Computed values

Task: estimate the r²SCAN+rVV10 result for the reaction [C5H7O2]* + MoOF4 → F* + [C5H7O2]MoOF3 at a full inhibitor layer of acetylacetone (enol) (bound by Hacac + NH2* → C5H7O2* + NH3; 3.4 per nm²), less one molecule per cell, on amorphous Si3N4 with 4.3 NH2 and 4.3 NH per nm² (1.16 nm² cell) (remark: an unconfirmed saddle; one patch of a glass that a learned potential made; the slab has a lower form).
Answer: q_Bader of the reacting Si atom at the transition state 3.21 e, q_Bader of the reacting O atom at the transition state -1.29 e, q_Bader of the reacting Mo atom at the transition state 2.96 e and q_Bader of the reacting F atom at the transition state -0.76 e

Q: What does r²SCAN+rVV10 give for the etch step (*O)2SiF2 + H2O(g) → (*O)SiF2(OH) + *OH (H2O breaking the Si-O back bond; once the site has reacted with 1 HF) on amorphous SiO2 (4.1 OH/nm²) (initial Si site coordination: 2 F at 1.57/1.57 Å + 2 O at 1.61/1.61 Å, A_cell = 1.45 nm²) (remark: one patch of a glass that a learned potential made; one site of one small amorphous model; the surface is metastable, as it has a lower form)?
A: The q_Bader(Si, reacting atom) at the TS is 3.37 e and the q_Bader(H, reacting atom) at the TS is 0.65 e.

Q: What does r²SCAN+rVV10 give for the reaction N2(g) → N2* (addition to dangling bonds; one N atom bonds to each site) at an atom of a step's edge and the lower terrace's nearest (bare Si and bare C) on bilayer-stepped 4H-SiC(000-1), otherwise H-saturated (2.62 nm² simulation cell)?
A: The Bader charge of reacting Si (TS) is 2.78 e and the Bader charge of reacting C (TS) is -2.81 e.